Simulation summary

r2SCAN+D3(BJ) predicts that TiSnS3Se (space group P3m1) has a lattice constant a of 3.589 Å and a lattice constant c of 11.77 Å.
PBE+D3(BJ) predicts that neutral H in an interstitial position in TiS₂ (space group P3̄m1, No. 164) (sulfur-rich, 27 atoms/cell) has a defect formation energy of 0.2 eV.